PbSb2O3S3 (Cm, #8), Ge_Sb, on 1 of 6 sublattice sites by DFT-r2SCAN → lattice constant a 5.823 Å, lattice constant b 9.809 Å, lattice constant c 5.998 Å, mean distance from the doped site to its 3 nearest neighbours 1.848 Å, change in volume per atom -0.287 %